Simulation summary

At the r²SCAN level, Ti3ON3 (space group I-43m) shows a B0 of 176 GPa.
At the r²SCAN level, the (121) surface of Ag16InGa15Se24S8 (space group P1) (remark: perhaps lowered by a distortion) shows a surface energy γ of 0.50 J m-2.
At the r²SCAN level, La2(CN2)3 (space group C2/m) shows a theoretical density of 4.00 g/cm3, an energy relative to competing phases of -335 meV/atom and a cohesive energy Ec of 6.33 eV/atom.
According to r²SCAN, pyrochlore erbium titanate has a volume of 11.5 Å³/atom.
According to r²SCAN, Y2In(21-30) (space group P63/mmc) (remark: perhaps lowered by a distortion) has a surface energy γ of 1.04 J m-2.
According to r2SCAN+rVV10, MgAl2GeN4(010) (space group Pmn21) (remark: about 0.4 eV less on a face of like energy) has a semilocal electron affinity χ = E_vac − EC of 1.81 eV and a depth of the valence band maximum below the vacuum level in semilocal DFT of 5.88 eV.
At the r2SCAN+rVV10 level, Mg3Hg12RuS16 (space group Fmm2) shows a magnetic moment of 0.00 μ_B/atom.
According to r²SCAN, TiAuAl2 (space group P4/mmm) has a γ (most stable face and termination) of 1.56 J m-2 and a work function of the most stable termination of the lowest-energy surface of 4.50 eV.
At the r2SCAN+U level, a neutral missing titanium atom in CaFe3Ti4O12 (space group Im-3) (titanium chemical potential at its upper limit) shows a formation energy of 7.74 eV.
At the r²SCAN level, Li2CuAlO4(111) (space group P2/m) (remark: on (111), next to Al and O) shows an Ea(H2(g) dissociative adsorption, r2SCAN) of 1.03 eV, a r2SCAN saddle-point energy for H2 dissociation of 1.03 eV and a H2 dissociated-state energy with the fragments next to each other (r2SCAN meta-GGA) of 0.92 eV.
According to r²SCAN, CaMg11Al(111) (space group C2/m) has a work function of 3.53 eV.
At the r2SCAN+rVV10 level, Ag2HgGeTe4 (space group I-4) shows a heat of formation of -0.09 eV/atom.
According to r2SCAN+U, CaMo2O4 (space group Fd-3m) has a G of 25 GPa and a Young's modulus of 72 GPa.
According to r²SCAN, Zr4Cd2O(31-1) (space group C2/m) has a surface energy γ of 1.52 J m-2.
According to r2SCAN+rVV10, ScIn3S6 (space group R3) has a heat of formation of -1.11 eV/atom.
At the r²SCAN level, LiZrPd6 (space group P4/mmm) shows a heat of formation of -0.57 eV/atom.